DFT results

Sr₂Co₂O₅ (space group Cc) by r²SCAN → bulk modulus 105 GPa